DFT results

HfZrS₂Se₂, tellurium replacing sulfur (next to 2 Hf and 1 Zr) in a sheet, on 1 of 12 sublattice sites / HSE06 (remark: doubtful) / conduction band minimum below the vacuum level: 4.85 eV
TiGeN₂O (space group Cc), (010) slab, 9.0 Å thick film / HSE06 / conduction band minimum below the vacuum level: 2.85 eV
MgPbS₂ (space group C2/m), (100) slab, 14.0 Å thick film / r2SCAN / conduction band minimum below the vacuum level: 2.96 eV
PtBiS (space group P2₁3), (001) slab, 6.3 Å thick film / MS-B86bl / conduction band minimum below the vacuum level: 4.14 eV
Sr₂Zn₃O₅, (010) thin film, film thickness ~8 Å, plane indexed on the ordered lattice, Cd replacing the outermost Zn atoms / sX-LDA / conduction band minimum below the vacuum level: 2.85 eV
YHBrI, two-dimensional (2D) nanosheet / PBEsol (remark: doubtful) / conduction band minimum below the vacuum level: 2.62 eV
BeHgZnTe₃ (space group Imm2), (010) slab, 8.5 Å thick film / r2SCAN / conduction band minimum below the vacuum level: 3.61 eV
BaPbF₆ (space group R3̄), (112̄0) slab, 7.4 Å thick film / mBEEF / conduction band minimum below the vacuum level: 5.94 eV
Ba2BiSbO6 (space group C2/m), (010) surface, 9.0 Å film / PBEsol / conduction band minimum below the vacuum level: 4.11 eV
MgTl₂Cl₄ (space group C2/m), (010) slab, 9.5 Å thick film / r2SCAN / conduction band minimum below the vacuum level: 2.86 eV
Tl₂HSBr, (100) thin film, film thickness ~12 Å, plane indexed on the ordered lattice, K replacing the outermost Tl atoms / r2SCAN / conduction band minimum below the vacuum level: 2.42 eV
CsBiSTe (space group R3m), (112̄0) slab, 13.0 Å thick film / HSE06 / conduction band minimum below the vacuum level: 2.15 eV
Cs₂Tl₃Cl₅ (space group C2/m), (100) slab, 6.7 Å thick film / PBEsol / conduction band minimum below the vacuum level: 1.97 eV
Bi₂Sb₂Se₃Te₃, sulfur replacing selenium (3-fold site) in a sheet, on 1 of 6 sublattice sites / optB86b-vdW (remark: doubtful) / conduction band minimum below the vacuum level: 5.14 eV
HfGeN₂O (space group Cc), (010) slab, 9.3 Å thick film / HSE06 (remark: doubtful: the cells may differ in a second way, such as a distortion that only some of them made, so their differences needn't come from the stated change) / conduction band minimum below the vacuum level: 2.42 eV
CdZnS2 (space group Pmc21), (010) surface, 6.9 Å film / HISS / conduction band minimum below the vacuum level: 3.38 eV
Co₂MoSi₃ (space group R3m), (112̄0) slab, 5.7 Å thick film / HSEsol / conduction band minimum below the vacuum level: 4.54 eV
BaMgY₂O₅ (space group Immm), (100) slab, 3.8 Å thick film / mBEEF / conduction band minimum below the vacuum level: 1.67 eV
PbO₂, (110) thin film, about 9 Å thick, with sulfur in place of the outermost oxygen / vdW-DF2 / conduction band minimum below the vacuum level: 6.44 eV
InGa₂Sb₃ (space group Cmc2₁), (010) slab, 11.4 Å thick film / LDA / conduction band minimum below the vacuum level: 4.31 eV
SiS₂, (010) thin film, about 12 Å thick, with oxygen in place of the outermost sulfur / HISS / conduction band minimum below the vacuum level: 3.46 eV
ZnS₂C₂O₆F₆ (space group R3̄), two-dimensional (2D) nanosheet, 1L / rVV10 / conduction band minimum below the vacuum level: 2.42 eV
B₄CO₄ (space group I4̄), (110) slab, 16.1 Å thick film / MVS / conduction band minimum below the vacuum level: 2.35 eV
KYTe₂ (space group R3̄m), (101̄0) slab, 5.1 Å thick film / PBEsol / conduction band minimum below the vacuum level: 3.35 eV
Ba₄Bi₂S (space group C2/m), (110) slab, 8.9 Å thick film / r2SCAN / conduction band minimum below the vacuum level: 1.93 eV
Sb₂Se₃ (space group P2₁/m), (010) slab, 6.0 Å thick film / PBEsol / conduction band minimum below the vacuum level: 4.72 eV [experimental value: Sb2Se3 (Pnma): electron affinity = 4.15 eV]
WSb₂S (space group C2/m), (110) slab, 12.5 Å thick film / r2SCAN / conduction band minimum below the vacuum level: 4.57 eV
InGaPAs (space group Pmm2), (010) surface, 14.2 Å film / r2SCAN / conduction band minimum below the vacuum level: 4.29 eV
PdZnF6 (space group R-3), (11-20) surface, 7.5 Å film / r2SCAN / conduction band minimum below the vacuum level: 8.24 eV
Zr₂TiS₆ (space group C2/m), two-dimensional (2D) nanosheet, layer count 2 / HSE06+D3 / conduction band minimum below the vacuum level: 5.34 eV
Ca₂SnO₄ (space group Pbam), (100) slab, 11.5 Å thick film / HSE06 / conduction band minimum below the vacuum level: 3.48 eV
Cd₂Hg₃STe₄ (space group Cm), (010) slab, 9.0 Å thick film / PBEsol / conduction band minimum below the vacuum level: 4.22 eV